When a free-standing (100) film of 2 cation layers cut from monoclinic (P21/c) Hf0.5Zr0.5O2 (Hf and Zr in alternate planes, bare) is calculated with r2SCAN+rVV10 (remark: not checked against measurements), the avg. bond length of surface O (CN = 2) is 1.96 Å, the average Bader charge of 2-fold coordinated surface O is -1.20 e, the avg. bond length of surface O (CN = 4) is 2.21 Å and the average Bader charge of 4-fold coordinated surface O is -1.36 e.

When a free-standing (111) slab of polar orthorhombic (Pca21) HfO2 with 5 cation layers (c as the polar axis, biaxial strain of -1.5%, OH⁻/H⁺ adsorbed on the positive/negative polar surfaces, 1 each per 44 Å²) is calculated with r2SCAN+rVV10 (remark: not checked against measurements), the average bond length d_avg of O coordinated to 2 metal atoms at the surface with positive polarization charge is 2.02 Å, the average Bader charge of 2-fold coordinated O on the positive polar surface is -1.29 e, the average bond length d_avg of O coordinated to 3 metal atoms at the surface with positive polarization charge is 2.14 Å, the average Bader charge of 3-fold coordinated O on the positive polar surface is -1.32 e, the average bond length d_avg of O coordinated to 4 metal atoms at the surface with positive polarization charge is 2.16 Å and the average Bader charge of 4-fold coordinated O on the positive polar surface is -1.34 e.